First-principles data

compound & space group & case & method & formation energy [eV per atom] \\
\hline
Os3Ge4As3 & Im-3m & - & r²SCAN & -0.09 \\
Cs$_{3}$Ge$_{2}$Ir$_{2}$ & I4/mmm, tetragonal & - & r2SCAN+rVV10 & -0.24 \\
N$_{10}$Pb$_{2}$Zr$_{11}$ & C2/m, monoclinic & - & r²SCAN & -1.70 \\
ilmenite sodium antimonate & - & - & HSE & -1.64 \\
Ca$_{3}$OSi & R$\bar{3}$, rhombohedral & - & HSE & -1.18 \\
ZnGa3ON3 & P1 & - & r²SCAN & -0.87 \\
ClKMn$_{15}$S$_{15}$ & R3m, rhombohedral & - & HSE & -1.15 \\
IrMoO$_{48}$Sr$_{6}$Ti$_{5}$V$_{11}$ & P1, triclinic & - & r²SCAN & -2.85 \\
Ge$_{2}$Pa & Fddd, orthorhombic & - & r²SCAN & -0.25 \\
SrPdSn2O6 & Cmmm & - & r2SCAN+rVV10 & -1.96 \\
barium magnesium orthosilicate (BaMgSiO$_{4}$) & P6$_{3}$, hexagonal & - & r²SCAN & -3.16 \\
BeMgP$_{4}$Si$_{2}$ & Pc, monoclinic & - & HSEsol & -0.43 \\
BaS$_{5}$Si$_{2}$ & R$\bar{3}$c, rhombohedral & - & r²SCAN & -1.29 \\
Ba$_{5}$O$_{24}$Ru$_{6}$ & P$\bar{1}$, triclinic & - & r²SCAN & -1.64 \\
Mo4GaAlB4 & P2/c & - & r²SCAN & -0.44 \\
CrMnN$_{2}$ & P4/mmm, tetragonal & - & r²SCAN & -0.72 \\
SrLa3Sc2Ir2O12 & P1 & - & r²SCAN & -2.95 \\
Zr & I4/mcm & - & r²SCAN & 0.33 \\
AsCsSe$_{2}$ & P2$_{1}$/c, monoclinic & - & r²SCAN & -0.76 \\
RbHf2TiN4 & R3m & - & r²SCAN & -1.53 \\
InO$_{2}$Rb & R$\bar{3}$m, rhombohedral & - & r²SCAN & -1.74 \\
AgHfPt$_{6}$ & R3m, rhombohedral & - & r²SCAN & -0.58 \\
In$_{3}$N$_{13}$P$_{6}$ & R3m, rhombohedral & - & r²SCAN & -0.47 \\
GeSiO4 & I41md & - & HSE & -2.20 \\
GaMgO$_{4}$Y & Pnma, orthorhombic & - & r²SCAN & -2.94 \\
hexagonal close-packed rhenium & - & ISPIN = 1 & r²SCAN & 0.00 \\
Li2Ca5(CO3)6·2H2O & P21/c & - & HSE06+D3 & -2.12 \\
As$_{3}$Ge$_{3}$K & C2/m, monoclinic & - & r2SCAN+rVV10 & -0.23 \\
Br$_{8}$C$_{4}$Hf$_{8}$Pd & P3m1, trigonal & - & GGA-PBEsol & -1.10 \\
Fe$_{4}$GaSb & P$\bar{6}$2m, hexagonal & - & GGA-PBEsol & 0.05 \\
Pt$_{4}$SbSn$_{3}$ & P6$_{3}$/mmc, hexagonal & - & r²SCAN & -0.56 \\
C$_{2}$VW & P6$_{3}$/mmc, hexagonal & - & r²SCAN & -0.24 \\